HSE06-D3(BJ)//r²SCAN+rVV10 gives the reaction O-Cu(acac)* + N2H4 → O-Cu(NHNH2)* + Hacac (co-reactant's ligand exchange; following O-H* + Cu(acac)2 → O-Cu(acac)* + Hacac; the grafted Cu is bonded to one O of the surface) on hydroxylated α-cristobalite SiO$_2$(101) with 4.9 single silanols per nm² (1.63 nm² simulation cell) (remark: not checked against measurements) an adsorption energy before reaction (negative if bound) of -1.35 eV, a reaction energy (from the separated reactants to the separated products) of 0.50 eV, a reaction energy (from the separated reactants to the separated products, at the best site found) of 0.36 eV, a reaction energy (from the separated reactants to the adsorbed products, before desorption) of 0.36 eV and a desorption energy of the gaseous product of 0.14 eV.

HSE06-D3(BJ)//r²SCAN+rVV10 predicts that the reaction GeCl4(g) + H* → GeCl3* + HCl(g) (exchange with a surface group; the two bonds swap partners) at a surface Ge atom on H/Ge(110) (1.36 nm² simulation cell) (remark: not checked against measurements) has an adsorption energy before reaction (negative if bound) of -0.44 eV, a reaction energy (from the separated reactants to the separated products) of -0.42 eV, a reaction energy (from the separated reactants to the adsorbed products, before desorption) of -0.69 eV and a desorption energy of the gaseous product of 0.27 eV.